Simulation summary

## cubic TiCu₃ (#221)
r2SCAN meta-GGA results
lattice constant a: 3.741 Å
crystallographic density Dx: 7.566 g cm⁻³
mean distance to the closest neighbouring atom: 2.645 Å
average distance d_avg from Cu to the 12 nearest atoms: 2.645 Å

## monoclinic Sn₂HfGeN₄ (#8)
HSE06 hybrid DFT results
lattice constant a: 9.425 Å
b-axis lattice constant: 5.833 Å
lattice constant c: 5.279 Å
crystallographic density Dx: 7.379 g cm⁻³
mean distance to the closest neighbouring atom: 1.973 Å
lattice angle β of the conventional cell: 122.4 deg

## ZnS (P3m1), -1% biaxial strain in the (11-20) plane
r2SCAN meta-GGA results
lattice constant a: 3.789 Å
lattice constant c: 30.82 Å
crystallographic density Dx: 4.184 g cm⁻³
mean distance to the closest neighbouring atom: 2.321 Å
shortest bond length from S to its first coordination sphere: 2.320 Å
distance from S to its farthest first-shell neighbor: 2.330 Å
observed: unstrained ZnS (phase not stated): density = 4 g/cm³ (powder, typical pigment grade)

## hexagonal InP (#194)
r2SCAN meta-GGA results
lattice constant a: 3.850 Å
lattice constant c: 6.563 Å
crystallographic density Dx: 5.747 g cm⁻³
mean distance to the closest neighbouring atom: 2.763 Å
average distance d_avg from In to the 6 nearest atoms: 2.763 Å
observed: InP (F-43m): density = 4.79 g/cm³ (300 K)

## rhombohedral LaAuO₂ (#166), at 4 GPa
r2SCAN meta-GGA results
lattice constant a: 3.827 Å
lattice constant c: 17.71 Å
crystallographic density Dx: 8.159 g cm⁻³
mean distance to the closest neighbouring atom: 2.093 Å
shortest bond length from La to its first coordination sphere: 2.411 Å
distance from La to its farthest first-shell neighbor: 2.411 Å

## orthorhombic Al₃GaSb₂Bi₂ (#42)
HSE06 hybrid DFT results
lattice constant a: 8.841 Å
b-axis lattice constant: 8.841 Å
lattice constant c: 12.52 Å
crystallographic density Dx: 5.512 g cm⁻³
mean distance to the closest neighbouring atom: 2.695 Å
shortest bond length from Al to its first coordination sphere: 2.685 Å

## half-Heusler ZrRuTe, under uniaxial strain of +1.6% in the [111] direction
r2SCAN meta-GGA results
lattice constant a: 6.307 Å
crystallographic density Dx: 8.471 g cm⁻³
mean distance to the closest neighbouring atom: 2.721 Å
shortest bond length from Ru to its first coordination sphere: 2.719 Å
distance from Ru to its farthest first-shell neighbor: 2.766 Å
mean strain normal to the load axis: -0.493 %

## fluorite-type SrCl₂, (111) in-plane biaxial strain of +2.4%
r2SCAN meta-GGA results
lattice constant a: 7.043 Å
crystallographic density Dx: 3.019 g cm⁻³
mean distance to the closest neighbouring atom: 2.982 Å
shortest bond length from Cl to its first coordination sphere: 2.982 Å
distance from Cl to its farthest first-shell neighbor: 3.072 Å
εzz (z normal to the (111) plane): -2.756 %
observed: unstrained SrCl2 (C1 (fluorite or antifluorite type), Fm-3m): a = 6.98 Å; unstrained SrCl2 (cubic, Fm-3m): density = 3.05 g/cm³

## L12 NbRu3 (Pm-3m)
r2SCAN meta-GGA results
lattice constant a: 3.872 Å
crystallographic density Dx: 11.34 g cm⁻³
mean distance to the closest neighbouring atom: 2.738 Å
shortest bond length from Nb to its first coordination sphere: 2.738 Å
distance from Nb to its farthest first-shell neighbor: 2.738 Å

## ZnInF6 (R-3)
r2SCAN meta-GGA results
lattice constant a: 5.166 Å
lattice constant c: 13.89 Å
crystallographic density Dx: 4.566 g cm⁻³
mean distance to the closest neighbouring atom: 1.948 Å
shortest bond length from Zn to its first coordination sphere: 1.931 Å
distance from Zn to its farthest first-shell neighbor: 1.931 Å

## rhombohedral MgSc₂SnO₆ (#146), at 8 GPa
r2SCAN meta-GGA results
lattice constant a: 5.233 Å
lattice constant c: 13.93 Å
crystallographic density Dx: 4.962 g cm⁻³
mean distance to the closest neighbouring atom: 2.021 Å
shortest bond length from O to its first coordination sphere: 2.014 Å
distance from O to its farthest first-shell neighbor: 2.191 Å

## Zr2InN (P63/mmc), +0.75% uniaxial strain along [0001]
r2SCAN meta-GGA results
lattice constant a: 3.284 Å
lattice constant c: 15.01 Å
crystallographic density Dx: 7.372 g cm⁻³
mean distance to the closest neighbouring atom: 2.490 Å
shortest bond length from In to its first coordination sphere: 3.133 Å
distance from In to its farthest first-shell neighbor: 3.284 Å
observed: unstrained Zr2InN (MAX phase, P63/mmc): a = 3.27, c = 14.83 Å; unstrained Zr2InN (P63/mmc): density = 7.53 g/cm³ (theoretical density from lattice parameters)